First-principles data

Calculations on alpha-stannous sulfide [No. 62] ((100) plane strained biaxially by -1%) with DFT-PBEsol (remark: doubtful: it relaxed to a cell whose proportions differ from the given one's by over 8%) yield a computed smallest direct gap of 0.613 eV. Experimentally, unstrained SnS (orthorhombic, Pnma) has a smallest direct gap of 1.3 eV (bulk).
With DFT-r2SCAN, we obtain for LaCuTe [P4/nmm] a volume per atom of 27.9 Å^3/atom.
Calculations on AcAgOSe [No. 129] with DFT-PBEsol yield a CBM effective mass of 0.17 m0.
With DFT-HSE06, we obtain for magnesium monosulfide (MgS) [No. 186] a computed energy gap of 4.56 eV.
With DFT-r2SCAN, we obtain for Heusler TaRu2Al [Fm-3m] a D(E) averaged from about 0.2 eV below to about 0.2 eV above E<sub>F</sub> of 0.016 states/eV per atom.
Calculations on zinc blende aluminum monophosphide with DFT (LDA) yield a computed energy gap of 1.42 eV. As measured, AlP (F-43m) has a band gap of 2.45 eV (300 K, indirect).
Calculations on HfZrN<sub>2</sub>O [No. 107] with DFT-PBEsol yield a G<sub>H</sub> of 40.79 GPa, a Hill-averaged Young's modulus of 112.8 GPa, a second-order elastic constant C<sub>11</sub> of 197.4 GPa, a second-order elastic constant C<sub>12</sub> of 136.1 GPa and a second-order elastic constant C<sub>13</sub> of 129.4 GPa.
Calculations on Hf2RhNi [P4/mmm] with HISS yield a computed energy gap of 0.00 eV.
With PET-OMAD-S (machine-learned potential), we obtain for ordered Si<sub>0.5</sub>Sn<sub>0.5</sub> [No. 51] ((001) plane strained biaxially by +2.4%) a volume per atom of 27.2 Å^3/atom.
Calculations on NaBC [No. 187] with DFT (LDA) yield a CBM effective mass of 0.31 m0.
With HISS, we obtain for B2 CoHf [No. 221] (remark: not the ground state) a net magnetic moment μ of 0.49 Bohr magnetons per atom.
Calculations on SrAg2GeSi [I4mm] with PET-OMat-S (machine-learned potential) yield a formation energy of -0.32 eV per atom.